r²SCAN+U predicts that MnTcO3 (R3c) has a crystallographic density D_x of 6.03 g/cm3.
DFT (r2SCAN) gives Ca2BN2Cl (Pnma) a crystallographic density D_x of 2.52 g/cm3, an energy relative to competing phases of -51 meV atom⁻¹ and a cohesion energy of 5.30 eV atom⁻¹. As measured, Ca2BN2Cl (orthorhombic) has a density of 2.5 g/cm³ (from X-ray cell).
DFT (r2SCAN) predicts that Ca2HfTiO6 (R3) has a crystallographic density D_x of 5.23 g/cm3, an energy relative to competing phases of 48 meV atom⁻¹ and a cohesion energy of 6.73 eV atom⁻¹.
DFT (PBE) predicts that ThURh2 (F-43m) has a crystallographic density D_x of 14.83 g/cm3, an energy relative to competing phases of 299 meV atom⁻¹, a cohesion energy of 6.41 eV atom⁻¹ and a density of states at the Fermi level of 0.44 per eV per atom.
r²SCAN+rVV10 predicts that SrZnCl4 (I4_1/a) has a crystallographic density D_x of 3.28 g/cm3, an energy relative to competing phases of -9 meV atom⁻¹ and a cohesion energy of 3.67 eV atom⁻¹.
DFT (PBE) predicts that CrMnGeC (P63mc) has a crystallographic density D_x of 7.14 g/cm3, an energy relative to competing phases of 31 meV atom⁻¹, a cohesion energy of 4.98 eV atom⁻¹ and a density of states at the Fermi level of 0.52 per eV per atom.
r²SCAN+rVV10 predicts that Tl2Pb(SeO4)2 (R-3m) has a crystallographic density D_x of 7.21 g/cm3, an energy relative to competing phases of -16 meV atom⁻¹ and a cohesion energy of 3.79 eV atom⁻¹.
r²SCAN+rVV10 predicts that Na2Y2PoSe3 (R3m) has a crystallographic density D_x of 5.12 g/cm3, an energy relative to competing phases of 25 meV atom⁻¹ and a cohesion energy of 4.48 eV atom⁻¹.